When a freestanding NW (wire axis ∥ [111], D = 0.43 nm) of tantalum(IV) carbide (space group Fm3̄m) (wire stoichiometry Ta₅C₅, 10 atoms in the 1D unit cell, temperature 300 K, axial current flow) is calculated with r²SCAN (remark: not checked against measurements; partly reconstructed from the ideal cut; magnetic here, unlike the bulk, perhaps spuriously; another spin state competes; a lower magnetic state may have been missed), the ballistic conductance (Fermi level shifted by -0.2 eV) is 0.995 G₀, the ballistic conductance (Fermi level shifted by -0.1 eV) is 0.993 G₀, the ballistic conductance (Fermi level shifted by +0.1 eV) is 0.997 G₀ and the ballistic conductance (Fermi level shifted by +0.2 eV) is 0.977 G₀.
When a freestanding NW (wire axis ∥ [21̄1̄0], D = 1.15 nm) of Al₃Ni₂ (space group P3̄m1) (wire stoichiometry Al₁₉Ni₁₂, 31 atoms in the 1D unit cell, temperature 300 K, axial current flow) is calculated with RPBE on rescaled r2SCAN geometries (remark: not checked against measurements), the ballistic conductance (Fermi level shifted by -0.2 eV) is 7.09 G₀, the ballistic conductance (Fermi level shifted by -0.1 eV) is 6.48 G₀, the ballistic conductance (Fermi level shifted by +0.1 eV) is 6.26 G₀ and the ballistic conductance (Fermi level shifted by +0.2 eV) is 6.47 G₀.
We ran r²SCAN on a free-standing 0.98 nm diameter [0001] nanowire of Al3Ir (space group P63/mmc) (38 atoms per repeat, as Al28Ir10, 300 K, current along the wire) (remark: not checked against measurements; partly reconstructed from the ideal cut; magnetic here, unlike the bulk, perhaps spuriously; another spin state competes) and found that its ballistic conductance (Fermi level shifted by -0.2 eV) is 3.68 G₀, its ballistic conductance (Fermi level shifted by -0.1 eV) is 5.28 G₀, its ballistic conductance (Fermi level shifted by +0.1 eV) is 4.18 G₀ and its ballistic conductance (Fermi level shifted by +0.2 eV) is 4.22 G₀.
When a free-standing 1.25 nm diameter [0001] nanowire of Re (space group P63/mmc) (37 atoms per repeat, 300 K, current along the wire) is calculated with RPBE on rescaled r2SCAN geometries (remark: not checked against measurements), the ballistic conductance is 11.7 G₀, the ballistic conductance per cross-sectional area is 0.734 ×10¹⁵ S/m², the ratio to the bulk's ballistic conductance per area is 0.492 and the ratio to the bulk's conductivity (at the same constant relaxation time) is 0.273.
When a freestanding NW (wire axis ∥ [110], D = 0.46 nm) of triniobium aluminide (space group Pm3̄n) (wire stoichiometry Al₂Nb₅, 7 atoms in the 1D unit cell, temperature 300 K, axial current flow) is calculated with RPBE on rescaled r2SCAN geometries (remark: not checked against measurements), the ballistic conductance (Fermi level shifted by -0.2 eV) is 1.23 G₀, the ballistic conductance (Fermi level shifted by -0.1 eV) is 0.847 G₀, the ballistic conductance (Fermi level shifted by +0.1 eV) is 0.633 G₀ and the ballistic conductance (Fermi level shifted by +0.2 eV) is 0.741 G₀.
We ran RPBE on rescaled r2SCAN geometries on a freestanding NW (wire axis ∥ [110], D = 0.8 nm) of AlOs (space group Pm3̄m) (wire stoichiometry Al₈Os₈, 16 atoms in the 1D unit cell, temperature 300 K, axial current flow) (remark: not checked against measurements; partly reconstructed from the ideal cut; functionals differ widely on its moments; its moments gain little, and may vanish with more k-points) and found that its ballistic conductance is 4.52 G₀, its ballistic conductance per cross-sectional area is 0.673 ×10¹⁵ S/m², its ratio to the bulk's ballistic conductance per area is 0.505, its ratio to the bulk's conductivity (at the same constant relaxation time) is 0.263 and its share of the ballistic conductance in the majority spin channel is 42 %.
We ran RPBE on rescaled r2SCAN geometries on a freestanding NW (wire axis ∥ [110], D = 0.8 nm) of hafnium(III) nitride (space group Fm3̄m) (wire stoichiometry Hf₇N₇, 14 atoms in the 1D unit cell, temperature 300 K, axial current flow) (remark: not checked against measurements; another spin state competes) and found that its ballistic conductance is 2.40 G₀, its ballistic conductance per cross-sectional area is 0.363 ×10¹⁵ S/m², its ratio to the bulk's ballistic conductance per area is 0.321, its ratio to the bulk's conductivity (at the same constant relaxation time) is 0.0944 and its share of the ballistic conductance in the majority spin channel is 48 %.
When a free-standing 0.59 nm diameter [2-1-10] nanowire of TaSi2 (space group P6222) (9 atoms per repeat, as Ta3Si6, 300 K, current along the wire) is calculated with r²SCAN (remark: not checked against measurements; partly reconstructed from the ideal cut; very sensitive to the Fermi level), the ballistic conductance is 1.04 G₀, the ballistic conductance per cross-sectional area is 0.297 ×10¹⁵ S/m², the ratio to the bulk's ballistic conductance per area is 0.797 and the ratio to the bulk's conductivity (at the same constant relaxation time) is 1.09.
When a free-standing 1.52 nm diameter [2-1-10] nanowire of Co (space group P63/mmc) (43 atoms per repeat, 300 K, current along the wire) is calculated with r2SCAN on rescaled PBEsol geometries (remark: not checked against measurements; a lower magnetic state may have been missed), the ballistic conductance is 27.2 G₀, the ballistic conductance per cross-sectional area is 1.14 ×10¹⁵ S/m², the ratio to the bulk's ballistic conductance per area is 1.08, the ratio to the bulk's conductivity (at the same constant relaxation time) is 1.09 and the share of the ballistic conductance in the majority spin channel is 53 %.
We ran PBEsol + non-self-consistent spin-orbit coupling on rescaled r2SCAN geometries on a free-standing 0.44 nm diameter [10-10] nanowire of Pd2Al3 (space group P-3m1) (7 atoms per repeat, as Al4Pd3, 300 K, current along the wire) (remark: not checked against measurements; partly reconstructed from the ideal cut; very sensitive to the Fermi level; run without spin, though it may be magnetic) and found that its ballistic conductance (Fermi level shifted by -0.2 eV) is 0.999 G₀, its ballistic conductance (Fermi level shifted by -0.1 eV) is 0.987 G₀, its ballistic conductance (Fermi level shifted by +0.1 eV) is 1.91 G₀ and its ballistic conductance (Fermi level shifted by +0.2 eV) is 1.45 G₀.
When a freestanding NW (wire axis ∥ [100], D = 0.63 nm) of diplatinum silicide (space group I4/mmm) (wire stoichiometry Pt₅Si₃, 8 atoms in the 1D unit cell, temperature 300 K, axial current flow) is calculated with PBEsol + non-self-consistent spin-orbit coupling on rescaled r2SCAN geometries (remark: not checked against measurements; partly reconstructed from the ideal cut; very sensitive to the Fermi level), the ballistic conductance (Fermi level shifted by -0.2 eV) is 2.41 G₀, the ballistic conductance (Fermi level shifted by -0.1 eV) is 2.01 G₀, the ballistic conductance (Fermi level shifted by +0.1 eV) is 1.76 G₀ and the ballistic conductance (Fermi level shifted by +0.2 eV) is 2.02 G₀.
We ran PBEsol + non-self-consistent spin-orbit coupling on rescaled r2SCAN geometries on a freestanding NW (wire axis ∥ [110], D = 0.42 nm) of molybdenum (space group Im3̄m) (longitudinal transport at 300 K, 4 atoms per period) (remark: not checked against measurements) and found that its ballistic conductance (Fermi level shifted by -0.2 eV) is 4.00 G₀, its ballistic conductance (Fermi level shifted by -0.1 eV) is 4.00 G₀, its ballistic conductance (Fermi level shifted by +0.1 eV) is 4.26 G₀ and its ballistic conductance (Fermi level shifted by +0.2 eV) is 4.39 G₀.
We ran RPBE on rescaled r2SCAN geometries on a free-standing 0.64 nm diameter [001] nanowire of Cu3Al (space group Pmmn) (with the a axis shorter than b, 12 atoms per repeat, as Al3Cu9, 300 K, current along the wire) (remark: not checked against measurements; partly reconstructed from the ideal cut) and found that its ballistic conductance is 3.99 G₀, its ballistic conductance per cross-sectional area is 0.915 ×10¹⁵ S/m², its ratio to the bulk's ballistic conductance per area is 0.978 and its ratio to the bulk's conductivity (at the same constant relaxation time) is 0.688.
We ran r²SCAN on a freestanding NW (wire axis ∥ [001], D = 0.84 nm) of rhodium monosilicide (space group Pnma) (wire stoichiometry Rh₁₃Si₁₃, 26 atoms in the 1D unit cell, temperature 300 K, axial current flow) (remark: not checked against measurements; partly reconstructed from the ideal cut) and found that its ballistic conductance is 4.19 G₀, its ballistic conductance per cross-sectional area is 0.583 ×10¹⁵ S/m², its ratio to the bulk's ballistic conductance per area is 2.44 and its ratio to the bulk's conductivity (at the same constant relaxation time) is 1.88.
When a freestanding NW (wire axis ∥ [21̄1̄0], D = 0.76 nm) of Al₃Pt₂ (space group P3̄m1) (wire stoichiometry Al₇Pt₅, 12 atoms in the 1D unit cell, temperature 300 K, axial current flow) is calculated with PBEsol + non-self-consistent spin-orbit coupling on rescaled r2SCAN geometries (remark: not checked against measurements), the ballistic conductance is 3.27 G₀, the ballistic conductance per cross-sectional area is 0.560 ×10¹⁵ S/m², the ratio to the bulk's ballistic conductance per area is 1.17 and the ratio to the bulk's conductivity (at the same constant relaxation time) is 0.715.
We ran RPBE on rescaled r2SCAN geometries on a freestanding NW (wire axis ∥ [110], D = 0.81 nm) of AlMo₃ (space group Pm3̄n) (wire stoichiometry Al₆Mo₁₈, 24 atoms in the 1D unit cell, temperature 300 K, axial current flow) (remark: not checked against measurements; functionals differ widely on its moments; its moments gain little, and may vanish with more k-points) and found that its ballistic conductance (Fermi level shifted by -0.2 eV) is 1.68 G₀, its ballistic conductance (Fermi level shifted by -0.1 eV) is 2.02 G₀, its ballistic conductance (Fermi level shifted by +0.1 eV) is 1.70 G₀ and its ballistic conductance (Fermi level shifted by +0.2 eV) is 1.15 G₀.
We ran RPBE on rescaled r2SCAN geometries on a freestanding NW (wire axis ∥ [110], D = 1.35 nm) of cobalt monosilicide (space group P2₁3) (wire stoichiometry Co₄₂Si₄₂, 84 atoms in the 1D unit cell, temperature 300 K, axial current flow) (remark: not checked against measurements) and found that its ballistic conductance is 1.93 G₀, its ballistic conductance per cross-sectional area is 0.101 ×10¹⁵ S/m², its ratio to the bulk's ballistic conductance per area is 1.34, its ratio to the bulk's conductivity (at the same constant relaxation time) is 0.649 and its share of the ballistic conductance in the majority spin channel is 57 %.
We ran PBEsol + non-self-consistent spin-orbit coupling on rescaled r2SCAN geometries on a freestanding NW (wire axis ∥ [110], D = 0.77 nm) of Al₃Ru₂ (space group I4/mmm) (wire stoichiometry Al₉Ru₆, 15 atoms in the 1D unit cell, temperature 300 K, axial current flow) (remark: not checked against measurements) and found that its ballistic conductance is 4.37 G₀, its ballistic conductance per cross-sectional area is 0.729 ×10¹⁵ S/m², its ratio to the bulk's ballistic conductance per area is 1.43 and its ratio to the bulk's conductivity (at the same constant relaxation time) is 1.35.
We ran r²SCAN on a freestanding NW (wire axis ∥ [100], D = 1.7 nm) of tantalum monophosphide (space group I4₁md) (wire stoichiometry Ta₂₄P₂₄, 48 atoms in the 1D unit cell, temperature 300 K, axial current flow) (remark: not checked against measurements; magnetic here, unlike the bulk, perhaps spuriously) and found that its ballistic conductance (Fermi level shifted by -0.2 eV) is 5.65 G₀, its ballistic conductance (Fermi level shifted by -0.1 eV) is 5.28 G₀, its ballistic conductance (Fermi level shifted by +0.1 eV) is 6.92 G₀ and its ballistic conductance (Fermi level shifted by +0.2 eV) is 7.11 G₀.
We ran r²SCAN on a freestanding NW (wire axis ∥ [100], D = 0.57 nm) of osmium monosilicide (space group Pm3̄m) (wire stoichiometry Os₃Si₃, 6 atoms in the 1D unit cell, temperature 300 K, axial current flow) (remark: not checked against measurements; magnetic here, unlike the bulk, perhaps spuriously; functionals differ widely on its moments; its moments gain little, and may vanish with more k-points) and found that its ballistic conductance is 3.09 G₀, its ballistic conductance per cross-sectional area is 0.922 ×10¹⁵ S/m², its ratio to the bulk's ballistic conductance per area is 2.13, its ratio to the bulk's conductivity (at the same constant relaxation time) is 1.02 and its share of the ballistic conductance in the majority spin channel is 53 %.